Calculated properties

[HSE06 on r2SCAN+rVV10 geometries] tetragonal (P42/nmc) HfO2 with Si on 3.12% of the cation sites and Ti on 3.12% of the cation sites, stress-free, one quasi-random Hf30SiTiO64 cell (remark: not checked against measurements; the tetragonal cell is distorted, and is tetragonal only on average): highest filled level relative to the polar Pca21 phase's (aligned at the anions) = -0.10 eV, lowest empty level relative to the polar Pca21 phase's (aligned at the anions) = 0.34 eV
[HSE06 on r2SCAN+rVV10 geometries] Y,W co-doped antipolar orthorhombic Pbca ZrO₂ with 12.5% Y and 6.25% W on the cation sites, 0 GPa, Zr₂₆Y₄W₂O₆₄ quasirandom supercell, single configuration (remark: not checked against measurements): highest filled level relative to the polar Pca21 phase's (aligned at the anions) = -0.10 eV, lowest empty level relative to the polar Pca21 phase's (aligned at the anions) = -0.07 eV
[HSE06 on r2SCAN+rVV10 geometries] tetragonal (P42/nmc) Hf0.5Zr0.5O2 with La on 6.25% of the cation sites and H on 3.12% of the anion sites, stress-free, one quasi-random Hf15Zr15La2O62H2 cell (remark: not checked against measurements): highest filled level relative to the polar Pca21 phase's (aligned at the anions) = 0.21 eV, lowest empty level relative to the polar Pca21 phase's (aligned at the anions) = 0.17 eV
[HSE06 on r2SCAN+rVV10 geometries] monoclinic (P21/c) HfO2 with Ca on 3.12% of the cation sites and Mo on 3.12% of the cation sites, stress-free, one quasi-random Hf30CaMoO64 cell (remark: not checked against measurements): highest filled level relative to the polar Pca21 phase's (aligned at the anions) = 0.01 eV, lowest empty level relative to the polar Pca21 phase's (aligned at the anions) = -0.13 eV
[HSE06 on r2SCAN+rVV10 geometries] Hf₀.₅Zr₀.₅O₂ in the monoclinic P21/c phase, La substituting on 3.12% of cation sites and H on 1.56% of anion sites, 0 GPa, Zr₁₆Hf₁₅LaO₆₃H quasirandom supercell, single configuration (remark: not checked against measurements): highest filled level relative to the polar Pca21 phase's (aligned at the anions) = 0.03 eV, lowest empty level relative to the polar Pca21 phase's (aligned at the anions) = -0.21 eV
[HSE06 on r2SCAN+rVV10 geometries] Y,Mo co-doped antipolar orthorhombic Pbca Hf₀.₅Zr₀.₅O₂ with 12.5% Y and 6.25% Mo on the cation sites, 0 GPa, Hf₁₃Zr₁₃Y₄Mo₂O₆₄ quasirandom supercell, single configuration (remark: not checked against measurements): highest filled level relative to the polar Pca21 phase's (aligned at the anions) = -0.07 eV, lowest empty level relative to the polar Pca21 phase's (aligned at the anions) = -0.08 eV
[HSE06 on r2SCAN+rVV10 geometries] tetragonal (P42/nmc) Hf₀.₇₅Zr₀.₂₅O₂:Mg with Mg at a cation-site fraction of 3.12% and compensating V_O at an O-site fraction of 1.56%, 0 GPa, Hf₂₃Zr₈MgO₆₃ quasirandom supercell, single configuration (remark: not checked against measurements): highest filled level relative to the polar Pca21 phase's (aligned at the anions) = -0.11 eV, lowest empty level relative to the polar Pca21 phase's (aligned at the anions) = 0.56 eV
[HSE06 on r2SCAN+rVV10 geometries] tetragonal (P42/nmc) HfO₂:Tb with Tb at a cation-site fraction of 18.8% and compensating V_O at an O-site fraction of 4.69%, 0 GPa, Hf₂₆Tb₆O₆₁ quasirandom supercell, single configuration (remark: not checked against measurements; the polar phase is strongly distorted; the tetragonal cell is distorted, and is tetragonal only on average; nearer to cubic than to tetragonal; 4f levels left out): highest filled level relative to the polar Pca21 phase's (aligned at the anions) = 0.09 eV, lowest empty level relative to the polar Pca21 phase's (aligned at the anions) = 0.12 eV
[HSE06 on r2SCAN+rVV10 geometries] nonpolar orthorhombic Pbcn HfO₂ co-doped with 12.5 cat.% Y and 6.25 cat.% Ti and charge-compensated by vacancies on 3.12% of the oxygen sites, 0 GPa, Hf₂₆Y₄Ti₂O₆₂ quasirandom supercell, single configuration (remark: not checked against measurements; the polar phase is strongly distorted): highest filled level relative to the polar Pca21 phase's (aligned at the anions) = -0.32 eV, lowest empty level relative to the polar Pca21 phase's (aligned at the anions) = 0.05 eV